Simulation summary

Compound, Space group, Theory, Mean atomic volume [A^3/atom]
ordered Sc2HfAl0.5In0.5C, "I4/mmm, no. 139", r2SCAN, 18.2
InSi5, "P4/mmm, no. 123", PBEsol, 16.4